According to ωB97M-V/SMD//B3LYP-D4, the breaking of the silicon-silicon bond in Si(SiH₃)F₂-SiH₃ (a molecular model of silicon) by H₃PO₄ under aqueous conditions (associative attack at 1 molar etchant, with 3 more water molecules included explicitly) (remark: this method missed its lab check) has a ΔG(INT) vs. separated reactants (adduct, 25 °C) of 13.8 kJ/mol.
At the r2SCAN+rVV10 level, a threefold-coordinated Ga atom with one dangling bond and three N neighbours, near the interface between SiO₂ and the polar faces of Al₀.₂₅Ga₀.₇₅N (0.6 Å into the Al0.25Ga0.75N from interface 1, the metal face, (0001), of Al0.25Ga0.75N against SiO2, total charge 0, reaction: among the atoms of Ga-H + NH3, a step that breaks Ga-H, Ga-O and N-H and forms Al-N, Al-H, Ga-O and H-H) (remark: one path at one site in one model; a more direct path may be much lower; the H2 is bound to the site; not checked against measurements) shows a TS energy vs. isolated neutral passivated site + NH₃(g) of -0.11 eV.
At the r2SCAN+rVV10 level, a shorted VN/PbTiO₃/VN ferroelectric capacitor (tetragonal P4mm film, all layers (001)-oriented) (16 cation planes thick, ending in TiO2 below and PbO above, rock-salt VN strained to fit the film, abrupt single-domain model, at the top electrode) (remark: this method missed its lab check; the electrode is strained by up to 5.3%; sensitive to spin; carriers spilled into the film in r2SCAN+rVV10, so barriers and fields reflect a pinned band edge, not the interface; sensitive to the k-mesh; includes any change in the interface's bonding) shows an eff. screening length of -0.003 angstrom.
At the transition-state theory with Eckart tunneling on CCSD(T)//ωB97X-D3(BJ) level, the vapor-phase conversion of SnH₂Cl₂ and BH₃ into SnH₃Cl and BH₂Cl by exchange of ligands (remark: not checked against measurements; overstated, as the saddle lies below the reactants; its basis overbinds saddles with such heavy atoms, so the barrier is probably too low) shows a log₁₀ of the second-order rate constant (cm³ molecule⁻¹ s⁻¹) in the infinite-pressure limit at 100 °C of -14.2, a log₁₀ of the second-order rate constant (cm³ molecule⁻¹ s⁻¹) in the infinite-pressure limit at 200 °C of -14.0, a log₁₀ of the second-order rate constant (cm³ molecule⁻¹ s⁻¹) in the infinite-pressure limit at 300 °C of -13.8 and a log₁₀ of the second-order rate constant (cm³ molecule⁻¹ s⁻¹) in the infinite-pressure limit at 400 °C of -13.7.
According to r2SCAN+rVV10, a Si atom (bonded to N and 3 C; one of 2 alike) of intact adsorbed SiMe3(NHSiMe3) on pristine Ta(110) (coverage = 0.81/nm2) has a bond distance R(Si–N) of 1.82 angstrom, a minimum Si–C bond length of 1.86 angstrom, a distance from Si to its farthest bonded C neighbor of 1.88 angstrom and a height z (z = 0 at the top heavy atom of the adsorbate-free surface) of 3.7 angstrom.
At the r2SCAN+rVV10 level, the reaction Zn(C2H5)2(g) → ZnC2H5* + C2H5* (dissociative adsorption; ZnC2H5 goes to the In rest atom and C2H5 to the In adatom) at an adatom and the nearest rest atom (bare In and bare In) on clean InN(0001)-2×2 with In adatoms (1.30 nm² cell) (remark: not checked against measurements; an electron probably moves on adsorption; its electronic state is in doubt; the surface has already gained unpaired spins) shows an energy of adsorption before reaction, with negative values for bound states of -1.16 eV.
According to r2SCAN, C-substituted AlN (P63mc, Al-site dopant fraction 1.39%, dopant density 6.7×10²⁰ cm⁻³) (periodic array of neutral dopants, undoped r2SCAN lattice, site symmetry m, no SOC) (remark: not checked against measurements; another form is close in energy, and other methods may prefer it) has a VBM shift upon doping, with host-core alignment of 0.028 eV, a spectral weight retained by the valence band edge of 86 %, a percentage contribution of carbon to the valence band maximum (VBM) of 0.0 % and a difference in valence band edge energy between spin channels (minority minus majority) of 0.001 eV.
According to DD-r2SCAN, the complex formed by Ti incorporated on the Al sublattice and a H interstitial in wurtzite aluminium nitride (total magnetization (μB): 0 for q = +2, 1 for q = +1, metastable minimum for q = +1) (remark: one charge is never the lowest (negative U); the pair isn't bound at some charges; such values missed their lab check) has a spectral width of the emission at T = 0 K (e⁻ capture, initial q = +2) of 0.63 eV and a PL FWHM (0 K, hole capture, initial charge +1) of 0.62 eV.
At the r2SCAN+rVV10 level, the reaction O(surface) + F2(g) → 2 F(surface) + 1/2 O2(g) on fluorinated monoclinic HfO₂(001) with a bridging F coverage of 7.6 per nm², in which 5.7 O per nm² have been replaced by 2 F each (A = 1.05 nm² per surface cell) (remark: not checked against measurements; the starting surface has a lower form) shows a mean differential reaction energy over the range from zero to this coverage of -4.73 eV.
At the binary-encounter-Bethe (BEB) theory on G0W0 levels//ωB97X-D3(BJ) level, gaseous TaF5(PH3) (name: pentafluoro(phosphine)tantalum) (remark: not checked against measurements) shows a k_iz (Maxwellian, T_e = 2 eV) of 6.4e-17 m³/s, a k_iz (Maxwellian, T_e = 3 eV) of 9.1e-16 m³/s, a k_iz (Maxwellian, T_e = 5 eV) of 9.2e-15 m³/s and a k_iz (Maxwellian, T_e = 10 eV) of 6.6e-14 m³/s.
According to RPBE//r2SCAN+rVV10, the etch step *ZnCl + HCl(g) → *ZnCl-Cl + H (on 1 S) (HCl splitting its H-Cl bond; once the site has reacted with 1 HCl) on zinc blende ZnS(110), unpassivated (A = 1.22 nm² per surface cell) (remark: not checked against measurements; a barrierless path may exist; a higher saddle may lie on the way; the saddle covers only a later part of the step; the saddle covers only part of the step) has a reverse barrier of 0.07 eV.
According to DD-r2SCAN, the complex formed by a vacant N site and a H interstitial in β-trisilicon tetranitride (3-fold Si-coordinated N site, mean distance 1.74 Å, total magnetic moment 0 μB for q = 0 and 1 μB for q = -1, metastable configuration for q = 0) (remark: one charge is never the lowest (negative U); one vibration describes it poorly; such barriers missed their lab check, and real ones can be far lower) has an electron capture barrier from Marcus theory (initial charge state 0) of 0.16 eV and a Marcus barrier for valence-band hole capture by the -1 charge state of 1.46 eV.